{"formula": "tetragonal HfGeO4(001) grown on rhombohedral MgCO3(10-14)", "xc": "r2SCAN+rVV10 with HSE06 band edges", "valence offset (film less substrate) [eV]": -0.24, "conduction offset (film less substrate) [eV]": -1.15}
{"formula": "H as an interstitial at the interface of C54-TiSi2(311) on Si(111)", "case": "1.3×10¹⁴ per cm²", "xc": "DFT-r2SCAN", "remark": "an idealized interface; this method failed its lab check", "electron barrier [eV]": 0.26, "hole barrier [eV]": 0.52}
{"formula": "tungsten in cobalt at 800 K", "xc": "DFT-r2SCAN", "free energy of segregation to grain boundaries [eV]": -0.334, "segregation energy at the deepest site [eV]": -0.733, "volume added per dissolved atom [Å³]": 4.712}
{"formula": "Pm-3n V3Ge(111) on I4/mmm Pa(110)", "xc": "r2SCAN+rVV10", "work of separation [J/m²]": 3.67, "shortest distance across [Å]": 2.69, "contact potential [eV]": 0.21}
{"formula": "interface between Ti3SiC2 and CdTe(001)", "xc": "r2SCAN with HSE06 band edges", "remark": "this method failed a lab check: a barrier's change between two contacts on one III–V crystal; this method failed a lab check: a barrier's change between two nitrides or other such compounds on Si or Ge", "electron barrier [eV]": 0.64, "hole barrier [eV]": 0.60}
{"formula": "TiSi2(001) [Fddd] on a trigonal CaMg2N2(0001) substrate", "xc": "r2SCAN+rVV10 with HSE06 band edges", "remark": "this method failed a lab check: a barrier's change between two metals on one substrate", "electron barrier [eV]": 1.50, "hole barrier [eV]": 1.81}
{"formula": "hexagonal WB2(10-12) on cubic MgO(100)", "xc": "r2SCAN+rVV10", "remark": "this method failed a lab check: work of separation", "work of separation [J/m²]": 1.27}
{"formula": "interface between VRh and ZnO(0001)", "xc": "r2SCAN with HSE06 band edges", "remark": "this method failed its lab check", "electron barrier [eV]": -0.28, "hole barrier [eV]": 2.78}
{"formula": "SrHfO3/KTa0.25Nb0.75O3 on SrHfO3(001)", "xc": "a dielectric-dependent hybrid+SOC", "remark": "this method failed a lab check: barrier for electrons", "electron barrier from the first layer into the second [eV]": -2.903}
{"formula": "interface between CaSi and ZnTe(001)", "xc": "r2SCAN with HSE06 band edges", "remark": "this method failed a lab check: a barrier's change between two contacts on one III–V crystal; this method failed a lab check: a barrier's change between two nitrides or other such compounds on Si or Ge", "electron barrier [eV]": 0.64, "hole barrier [eV]": 1.32}
{"formula": "cubic ScAl3(100) on monoclinic ZrO2(111)", "xc": "r2SCAN+rVV10", "remark": "this method failed a lab check: work of separation", "work of separation [J/m²]": 1.42}
{"formula": "amorphous Hf0.5Y0.5O1.07N0.46 on GaN", "xc": "r2SCAN with hybrid band edges", "remark": "a learned potential made the glass", "hole barrier [eV]": -0.277}